First-principles data

| Crystal | Space group | Case | Method | Remark | Result |
|---|---|---|---|---|---|
| orthorhombic ordered GaP₀.₈Sb₀.₂ | Imm2, orthorhombic | +1% biaxial strain in the (100) plane | DFT-PBEsol | - | energy relative to the unstrained cell 2.227 meV/atom; mean in-plane stress, positive in tension 1.635 GPa |
| tetragonal ordered Mg₀.₇₅Zn₀.₂₅O | P4/mmm, tetragonal | -1.5% uniaxial strain along [100] | PET-MAD-S 1.6 (machine-learned potential) | - | energy relative to the unstrained cell 2.026 meV/atom; uniaxial stress, positive in tension -4.715 GPa |
| orthorhombic Si₂CGe | Pmm2, orthorhombic | -2.25% uniaxial strain along [010] | DFT (r2SCAN) | doubtful | energy relative to the unstrained cell 5.178 meV/atom |
| CeFeGe3 | I4mm | +1% uniaxial strain along [001] | DFT (r2SCAN) | - | energy relative to the unstrained cell 0.767 meV/atom; uniaxial stress, positive in tension 1.476 GPa |
| orthorhombic Ga₂Al₃P₄As | Imm2, orthorhombic | +2.4% biaxial strain in the (010) plane, other dimensions held | DFT (r2SCAN) | - | energy relative to the unstrained cell 15.15 meV/atom; mean in-plane stress, positive in tension 4.607 GPa |
| monoclinic Ba₂Ag₂S₂Se | C2/m, monoclinic | +1.5% biaxial strain in the (001) plane | DFT (LDA) | - | energy relative to the unstrained cell 3.930 meV/atom; mean in-plane stress, positive in tension 1.543 GPa |
| tetragonal ScRhPt₂ | P4/mmm, tetragonal | -2% uniaxial strain along [100] | PET-OMat-S (machine-learned potential) | - | energy relative to the unstrained cell 3.627 meV/atom; uniaxial stress, positive in tension -3.650 GPa |
| BaAu2O4 | I41/a | +2.4% uniaxial strain along [001], other dimensions held | PET-OMAD-S+D3(BJ) (machine-learned potential) | - | energy relative to the unstrained cell 6.090 meV/atom; uniaxial stress, positive in tension 5.471 GPa |
| cubic Li₂O | Fm3̄m, cubic | +1.6% uniaxial strain along [110] | PET-OMAD-S (machine-learned potential) | - | energy relative to the unstrained cell 0.912 meV/atom; uniaxial stress, positive in tension 2.276 GPa |
| trigonal Sn₂As₂Te₅ | P3̄m1, trigonal | -1% biaxial strain in the (0001) plane | rVV10 | - | energy relative to the unstrained cell 1.387 meV/atom; mean in-plane stress, positive in tension -0.727 GPa |
| orthorhombic Ag₂O₃ | Fdd2, orthorhombic | -1.5% uniaxial strain along [001] | AM05 | - | energy relative to the unstrained cell 0.417 meV/atom; uniaxial stress, positive in tension -0.498 GPa |
| orthorhombic ordered InP₀.₈Sb₀.₂ | Imm2, orthorhombic | -2.4% biaxial strain in the (100) plane | MACE-MPA-0 (machine-learned potential) | - | energy relative to the unstrained cell 10.75 meV/atom; mean in-plane stress, positive in tension -2.570 GPa |
| KNaTl2I4 | P2/m | +3% uniaxial strain along [100], other dimensions held | DFT (LDA) | - | energy relative to the unstrained cell 2.957 meV/atom; uniaxial stress, positive in tension 0.814 GPa |
| tetragonal Rb₂MgGeTe₄ | I4̄2m, tetragonal | -0.8% biaxial strain in the (100) plane | DFT (r2SCAN) | - | energy relative to the unstrained cell 0.629 meV/atom; mean in-plane stress, positive in tension -0.354 GPa |
| MgMnC2O6 | R-3 | -0.5% biaxial strain in the (10-10) plane | PET-OMat-S (machine-learned potential) | - | energy relative to the unstrained cell 0.288 meV/atom; mean in-plane stress, positive in tension -0.914 GPa |
| trigonal ZrPtS₃Te | P3m1, trigonal | -0.5% biaxial strain in the (0001) plane | r²SCAN+rVV10+SOC | - | energy relative to the unstrained cell 0.615 meV/atom; mean in-plane stress, positive in tension -0.807 GPa |
| trigonal S | P3₂21, trigonal | +1.2% shear strain between [1-100] and [11-20] | rVV10 | - | energy relative to the unstrained cell 0.071 meV/atom; shear stress 0.081 GPa |
| hexagonal K₂NaBi | P6₃/mmc, hexagonal | -3% biaxial strain in the (0001) plane | MACE-MPA-0 (machine-learned potential) | - | energy relative to the unstrained cell 8.228 meV/atom; mean in-plane stress, positive in tension -1.079 GPa |
| monoclinic Mg₂CdHgZn₂Te₆ | P2, monoclinic | +2.4% biaxial strain in the (001) plane, other dimensions held | DFT (r2SCAN) | - | energy relative to the unstrained cell 11.23 meV/atom; mean in-plane stress, positive in tension 2.432 GPa |
| BAl4As4Sb | I-4m2 | +3% shear strain between [100] and [001] | DFT-PBEsol | - | energy relative to the unstrained cell 2.988 meV/atom; shear stress 1.449 GPa |
| ZnO | - | +0.8% biaxial strain in the (10-10) plane | DFT (r2SCAN) | - | energy relative to the unstrained cell 0.946 meV/atom; mean in-plane stress, positive in tension 1.530 GPa |
| rhombohedral NiMoO₃ | R3̄, rhombohedral | -1% biaxial strain in the (0001) plane | hybrid DFT (HSE06) | - | energy relative to the unstrained cell 2.106 meV/atom; mean in-plane stress, positive in tension -3.475 GPa |
| tetragonal Mg₂PbSiSb₄ | I4̄, tetragonal | -0.8% biaxial strain in the (001) plane | vdW-DF2 | - | energy relative to the unstrained cell 0.626 meV/atom; mean in-plane stress, positive in tension -0.342 GPa |
| rhombohedral Sb₂S₂Se | R3̄m, rhombohedral | -1.5% biaxial strain in the (0001) plane | r²SCAN+rVV10 | doubtful | energy relative to the unstrained cell 4.104 meV/atom |